Computed values

## La₃InSb (No. 69)
r²SCAN+rVV10 results
average Bader charge of La: 1.06 e
average Bader charge of In: -1.54 e
average Bader charge of Sb: -1.64 e

## SrMg₅In₂ (No. 71)
DFT-r2SCAN results
optical dielectric constant (real part, 633 nm): -11
imaginary permittivity ε″ at 633 nm: 29

## Zr2Cd (I4/mmm)
DFT-r2SCAN results
450 nm reflectance: 59 %
550 nm reflectance: 54 %
633 nm reflectance: 57 %
650 nm reflectance: 58 %

## Ba₇Ge(BO₃)₆ (No. 148)
DFT-r2SCAN results
density-of-states mass of conduction electrons: 0.63 m_e
CB effective density of states at room temperature: 1.3e+19 cm^-3
energy separation between the two lowest conduction bands: 1.04 eV
mh: 12 m_e
mdh*: 16 m_e
Nv at room temperature: 1.6e+21 cm^-3

## AlSiP (No. 160)
DFT-HSE06 results
calculated direct band gap: 2.58 eV
calculated band-gap energy (incl. SOC): 1.73 eV

## C₁₅H₁₂Cl₂N₂ (No. 2)
r²SCAN+rVV10 results
V/N: 10 Å³/atom

## Ba₂Co₅P₄ (No. 12)
DFT-r2SCAN results
number of electrons in occupied 5p states per Ba atom: 6.0
band center ε_5p − EF of occupied Ba states: -13.66 eV
number of electrons in occupied 3d states per Co atom: 8.0
band center ε_3d − EF of occupied Co states: -2.02 eV
number of electrons in occupied 3p states per P atom: 4.0
band center ε_3p − EF of occupied P states: -4.31 eV

## NaLiNpO₄ (No. 74)
DFT-HSE06 results
calculated E_gap: 3.6 eV

## Ta₄Rh₅Ir (No. 2)
DFT-r2SCAN results
optical dielectric constant (real part, 633 nm): 4.4
imaginary permittivity ε″ at 633 nm: 30

## Sr₂Pt₂Au (No. 71)
DFT-r2SCAN results
volume-normalised absorption cross-section of a small spherical particle in water over 400–700 nm: 18 μm²/μm³
volume-normalised absorption cross-section of a small spherical particle in water over 700–1350 nm: 8.1 μm²/μm³

## Ag2GeTeO6 (R3)
r²SCAN shifted to the HSE06 gap results
static index of refraction (electronic only): 2.01
electronic dielectric constant: 4.04
index of refraction n for 589 nm light: 2.09
static electronic birefringence: 0.016
optical anisotropy Δn (589 nm): 0.009
direct absorption edge (α = 1 μm⁻¹): 2.75 eV

## Ti6CoRh5 (Cmmm)
DFT-r2SCAN results
number of electrons in occupied 3d states per Ti atom: 2.8
band center ε_3d − EF of occupied Ti states: -2.72 eV
number of electrons in occupied 3d states per Co atom: 7.8
band center ε_3d − EF of occupied Co states: -2.78 eV
number of electrons in occupied 4d states per Rh atom: 8.3
band center ε_4d − EF of occupied Rh states: -3.70 eV

## CsNpBr₆ (No. 15)
r²SCAN+rVV10 results
calculated E_gap: 0.7 eV

## HfCuAg (No. 129)
DFT-r2SCAN results
free-carrier plasma frequency: 3.63 eV
root mean square (RMS) electron velocity on the Fermi surface: 5.14 ×10⁵ m/s
ρ0λ product: 19.9 ×10⁻¹⁶ Ω m²
minimum unscreened plasma frequency: 2.96 eV
highest plasma frequency ωp in any direction: 3.92 eV
figure of merit ρλ along the optimal transport axis: 17.2 ×10⁻¹⁶ Ω m²

## Cu₃GeBr₂F₆ (No. 12)
r²SCAN+U results
Br quadrupolar coupling constant CQ (absolute value): 172 MHz
maximum bromine nuclear quadrupole resonance (NQR) frequency: 86.4 MHz

## CaMg₂Pd₂Sn₂ (No. 166)
DFT-r2SCAN results
spectral position of the reflectivity minimum: 480 nm
reflectivity at the dip: 25 %

## K₆Na₃AlSb₄ (No. 194)
r²SCAN+rVV10 shifted to the HSE06 gap results
RI at 589 nm (polarization ⊥ c): 3.66
refractive index for 589 nm light polarised parallel to the c-axis: 3.04

## Li2PbTeO6 (R3)
DFT-r2SCAN results
density-of-states mass of conduction electrons: 0.49 m_e
CB effective density of states at room temperature: 8.6e+18 cm^-3
energy separation between the two lowest conduction bands: 4.48 eV
mh: 4.8 m_e
mdh*: 12 m_e
Nv at room temperature: 1e+21 cm^-3

## C₁₀H₂₄Mn₂O₁₄ (No. 2)
r²SCAN+rVV10 results
magnetization M: 0.0 μB/atom

## Pd₆Pt₂Sb (No. 71)
DFT-r2SCAN results
unscreened Drude plasma frequency ħω_p: 4.09 eV
minimum principal-axis bare plasma energy ħω_p,min: 3.59 eV
plasmonic quality factor −ε1/ε2 at 633 nm: 0.43
total solar absorptance of an opaque surface: 32 %
daylight transmittance of a 10 nm film: 21 %
hyperbolic window width: 0.00 eV

## CsLiCd₃O₄ (No. 8)
DFT-r2SCAN results
formation energy per atom: -1.4 eV/atom

## H2BOF3 (P21/c)
r²SCAN+rVV10 results
rate of change of the band gap with pressure: 188 meV/GPa
calculated band gap volume deformation potential: -3.04 eV
calculated slope of the minimum direct gap vs. ln(V/V0): -3.04 eV
K: 16.1 GPa

## InTi₃Se₆ (No. 164)
r²SCAN+rVV10 results
magnetization M: 0.0 μB/atom

## LaSc₂Pt₂ (No. 139)
DFT-r2SCAN results
electronic DOS at the Fermi energy: 1.26 per eV per atom

## Y2HfIr4Ga3 (P-4m2)
DFT-r2SCAN results
V/N: 19 Å³/atom

## Cs₂CuAsO₄ (No. 11)
DFT-r2SCAN results
density-of-states mass of conduction electrons: 0.64 m_e
CB effective density of states at room temperature: 1.3e+19 cm^-3
energy separation between the two lowest conduction bands: 0.90 eV
mh: 2.0 m_e
mdh*: 6.3 m_e
Nv at room temperature: 4e+20 cm^-3

## K4U3Si4O17 (C2/m)
r²SCAN+U results
average Bader volume of K: 22.1 Å³
average Bader volume of U: 16.2 Å³
average Bader volume of Si: 2.8 Å³
average Bader volume of O: 18.1 Å³

## VMn2Ru (F-43m)
DFT-r2SCAN results
electronic DOS at the Fermi energy: 0.87 per eV per atom

## TlCuF₂ (No. 11)
r²SCAN+rVV10 results
energy separation between the two highest valence bands: 0.24 eV

## RhAuZn₆ (No. 69)
DFT-r2SCAN results
Rh 4d partial density of states at the Fermi level per eV per Rh atom: 0.50
Au 5d partial density of states at the Fermi level per eV per Au atom: 0.069
Zn 3d partial density of states at the Fermi level per eV per Zn atom: 0.009

## Np₂Tc₃Si₄ (No. 14)
DFT-r2SCAN results
average Bader charge of Np: 1.33 e
average Bader charge of Tc: -0.50 e
average Bader charge of Si: -0.28 e

## RhSbS (No. 61)
DFT-r2SCAN results
number of electrons in occupied 4d states per Rh atom: 8.2
centre of gravity of the occupied Rh 4d states with respect to the top of the valence band: -2.43 eV
number of electrons in occupied 5s states per Sb atom: 1.6
centre of gravity of the occupied Sb 5s states with respect to the top of the valence band: -9.12 eV
number of electrons in occupied 5p states per Sb atom: 3.0
centre of gravity of the occupied Sb 5p states with respect to the top of the valence band: -3.29 eV